r2SCAN gives the a-ZrO$_2$–crystalline TiV interface, interfacial oxygen 2 nm⁻² (remark: a learned potential made the glass) a work function of the parted electrode of 4.079 eV and a unrelaxed work of separation of 4.173 J/m². r2SCAN gives the a-HfO$_2$–crystalline Mo$_3$Hf interface, interfacial oxygen 2 nm⁻² (remark: a learned potential made the glass) a work function of the parted electrode of 4.581 eV and a unrelaxed work of separation of 2.850 J/m². r2SCAN predicts that the a-ZrO$_2$–crystalline HfAlC$_2$ interface, interfacial oxygen 2 nm⁻² (remark: a learned potential made the glass) has a work function of the parted electrode of 4.547 eV and a unrelaxed work of separation of 4.305 J/m². r2SCAN gives crystalline CuZn on amorphous HfO2 with 7 O/nm² between them (remark: a learned potential made the glass) a work function of the parted electrode of 5.306 eV and a unrelaxed work of separation of 3.653 J/m². r2SCAN predicts that the a-Al$_2$O$_3$–largely disordered LuPt interface (remark: a learned potential made the glass) has a work function of the parted electrode of 3.128 eV and a unrelaxed work of separation of 3.444 J/m². r2SCAN predicts that the a-HfSiO$_4$–RuTi interface (remark: a learned potential made the glass) has a work function of the parted electrode of 3.492 eV and a unrelaxed work of separation of 2.215 J/m². r2SCAN predicts that the a-Al$_2$O$_3$–InTa interface (remark: a learned potential made the glass) has a work function of the parted electrode of 4.172 eV and a unrelaxed work of separation of 0.541 J/m². r2SCAN gives the a-HfSiO$_4$–Mg$_3$Ti interface (remark: a learned potential made the glass) a work function of the parted electrode of 3.289 eV. r2SCAN predicts that the a-Al$_2$O$_3$–largely disordered Be$_3$Mo interface, interfacial oxygen 2 nm⁻² (remark: a learned potential made the glass) has a work function of the parted electrode of 4.453 eV and a unrelaxed work of separation of 3.312 J/m². r2SCAN predicts that the a-ZrO$_2$–crystalline HfMg interface (remark: a learned potential made the glass) has a work function of the parted electrode of 3.718 eV and a unrelaxed work of separation of 3.734 J/m². r2SCAN predicts that the a-ZrO$_2$–crystalline Ni interface, interfacial oxygen 2 nm⁻² (remark: a learned potential made the glass) has a work function of the parted electrode of 5.472 eV and a unrelaxed work of separation of 2.066 J/m². r2SCAN predicts that the a-ZrO$_2$–crystalline NbAlC$_2$ interface, interfacial oxygen 7 nm⁻² (remark: a learned potential made the glass) has a work function of the parted electrode of 5.849 eV.